DFT results

## low-density a-InGaZnO<sub>4</sub> model with ρ = 4.75 g·cm⁻³, O atom (bonded to 2 Ga and 1 Zn; 3.43 Å from the defect) at an O vacancy (charge 0; the missing O was bonded to 2 In, 1 Ga and 1 Zn; nearest metals Ga at 2.0 Å, Zn at 2.5 Å, In at 2.6 Å, In at 2.9 Å and Zn at 3.3 Å)
DFT-r2SCAN results
remark: not checked against measurements; a learned potential made the glass; with the core hole its sign may differ
initial-state oxygen 1s core-electron binding energy minus its mean value in the film without defects: 0.40 eV
ΔE<sub>B</sub>(O 1s, initial state) with respect to the same site in the defect-free cell: -0.11 eV